Calculated properties

formula & case & functional & remark & result \\
\hline
bare Ta(110) surface & ordered monolayer of the phosphonic acid C11H25O3P (R-PO(OH)2 → RPO3H* + ½ H2, R = undecyl), molecular coverage 3.72 nm⁻², 2 per periodic cell & optB88-vdW on rev-vdW-DF2 geometries & not checked against measurements & energy change per molecule on reaction of the gas with the uncoated surface (negative if energy is released) -4.43 eV \\
bare AlN(10-10) surface & ordered monolayer of the amine C4H11N (R-NH2 → RNH2*, R = butyl), molecular coverage 2.59 nm⁻², 2 per periodic cell & rev-vdW-DF2 & not checked against measurements; protons moved, so the layer isn't quite the equation's product & energy change per molecule on reaction of the gas with the uncoated surface (negative if energy is released) -2.91 eV; areal reaction energy ΔE/A (uncoated surface and gas as reference, ΔE < 0 favorable) -7.5 eV/nm² \\
bare RuO2(110) surface & ordered monolayer of the carboxylic acid C9H18O2 (R-COOH → RCOO* + H*, R = octyl, H* on a surface anion), molecular coverage 5.1 nm⁻², 2 per periodic cell & r2SCAN+rVV10 on rev-vdW-DF2 geometries & not checked against measurements; r2SCAN+rVV10's magnetism here may be an artefact; not every molecule is bonded to the surface; protons moved, so the layer isn't quite the equation's product; without spin, though the layer may be magnetic & energy change per molecule on reaction of the gas with the uncoated surface (negative if energy is released) -2.52 eV \\
bare Ni(111) surface & ordered monolayer of the carboxylic acid C13H10O2 (R-COOH → RCOO* + ½ H2, R = biphenyl-4-yl), molecular coverage 4.81 nm⁻², 2 per periodic cell & optB88-vdW on rev-vdW-DF2 geometries & not checked against measurements & energy change per molecule on reaction of the gas with the uncoated surface (negative if energy is released) -1.92 eV \\
bare monoclinic ZrO2(-111) & ordered monolayer of the carboxylic acid C13H10O2 (R-COOH → RCOO* + H*, R = biphenyl-4-yl, H* on a surface anion), 4.51 molecules per nm², 2 per cell & rev-vdW-DF2 & not checked against measurements & energy change per molecule on reaction of the gas with the uncoated surface (negative if energy is released) -2.55 eV; areal reaction energy ΔE/A (uncoated surface and gas as reference, ΔE < 0 favorable) -11.5 eV/nm² \\
bare Ru(10-10) surface & ordered monolayer of the carboxylic acid C5H10O2 (R-COOH → RCOO* + ½ H2, R = butyl), molecular coverage 4.36 nm⁻², 1 per periodic cell & optB88-vdW on rev-vdW-DF2 geometries & not checked against measurements & energy change per molecule on reaction of the gas with the uncoated surface (negative if energy is released) -2.29 eV \\
bare Ir(111) surface & ordered monolayer of the phosphonic acid C18H39O3P (R-PO(OH)2 → RPO3H* + ½ H2, R = octadecyl), molecular coverage 3.93 nm⁻², 1 per periodic cell & BEEF-vdW on rev-vdW-DF2 geometries & not checked against measurements; a thicker slab probably binds a little more strongly & energy change per molecule on reaction of the gas with the uncoated surface (negative if energy is released) -1.98 eV \\
α-SiO2(0001) (quartz) bearing 9.7 geminal Si-OH groups per nm² & ordered monolayer of the silanetriol C6H3F5O3Si (O-H* + R-Si(OH)3 → O-Si(OH)2R* + H2O, R = pentafluorophenyl), molecular coverage 2.44 nm⁻², 1 per periodic cell & r2SCAN+rVV10 on rev-vdW-DF2 geometries & not checked against measurements; the silanes aren't cross-linked & energy change per molecule on reaction of the gas with the uncoated surface (negative if energy is released) -0.84 eV \\
bare TiN(100) & ordered monolayer of the alcohol C18H38O (R-OH → RO* + ½ H2, R = octadecyl), 3.2 molecules per nm², 2 per cell & BEEF-vdW on rev-vdW-DF2 geometries & not checked against measurements & energy change per molecule on reaction of the gas with the uncoated surface (negative if energy is released) -2.31 eV; φ (uncoated substrate) 3.14 eV \\
bare WC(0001), ending in W & ordered monolayer of the phosphonic acid C4H11O3P (R-PO(OH)2 → RPO3H* + ½ H2, R = butyl), molecular coverage 4.55 nm⁻², 1 per periodic cell & optB88-vdW on rev-vdW-DF2 geometries & not checked against measurements & energy change per molecule on reaction of the gas with the uncoated surface (negative if energy is released) -3.41 eV \\
bare RuAl(110) surface & ordered monolayer of the carboxylic acid C5H10O2 (R-COOH → RCOO* + ½ H2, R = butyl), molecular coverage 3.99 nm⁻², 1 per periodic cell & optB88-vdW on rev-vdW-DF2 geometries & not checked against measurements; r2SCAN+rVV10's magnetism here may be an artefact & energy change per molecule on reaction of the gas with the uncoated surface (negative if energy is released) -1.78 eV \\
bare Al(111) surface & ordered monolayer of the phosphonic acid C11H26NO3P (R-PO(OH)2 → RPO3H* + ½ H2, R = 11-aminoundecyl), molecular coverage 4.15 nm⁻², 2 per periodic cell & BEEF-vdW on rev-vdW-DF2 geometries & not checked against measurements; a thicker slab binds a little more weakly & energy change per molecule on reaction of the gas with the uncoated surface (negative if energy is released) -2.88 eV \\
bare GaN(10-10) & ordered monolayer of the carboxylic acid C13H10O2 (R-COOH → RCOO* + H*, R = biphenyl-4-yl, H* on a surface anion), 3.04 molecules per nm², 1 per cell & rev-vdW-DF2 & not checked against measurements & energy change per molecule on reaction of the gas with the uncoated surface (negative if energy is released) -4.08 eV; areal reaction energy ΔE/A (uncoated surface and gas as reference, ΔE < 0 favorable) -12.4 eV/nm² \\
bare monoclinic HfO2(001) & ordered monolayer of the thiol C7H8S (R-SH → RS* + H*, R = benzyl, H* on a surface anion), 3.79 molecules per nm², 2 per cell & optB88-vdW on rev-vdW-DF2 geometries & not checked against measurements; the surface may rebuild to a lower form & energy change per molecule on reaction of the gas with the uncoated surface (negative if energy is released) -2.01 eV \\
bare tetragonal SrTiO3(001), TiO2-ended & ordered monolayer of the phosphonic acid C8H19O3P (R-PO(OH)2 → RPO3H* + H*, R = octyl, H* on a surface anion), molecular coverage 4.95 nm⁻², 3 per periodic cell & rev-vdW-DF2 & not checked against measurements; a proton has passed between the heads, so the equation gives their average form & energy change per molecule on reaction of the gas with the uncoated surface (negative if energy is released) -3.04 eV; areal reaction energy ΔE/A (uncoated surface and gas as reference, ΔE < 0 favorable) -15.1 eV/nm² \\
pristine α-Al2O3(0001) & ordered monolayer of the carboxylic acid C7HF5O2 (R-COOH → RCOO* + H*, R = pentafluorophenyl, H* on a surface anion), molecular coverage 2.04 nm⁻², 2 per periodic cell & BEEF-vdW on rev-vdW-DF2 geometries & not checked against measurements; a surface atom has sunk, which raises the work function, and another form may be as low & energy change per molecule on reaction of the gas with the uncoated surface (negative if energy is released) -2.68 eV \\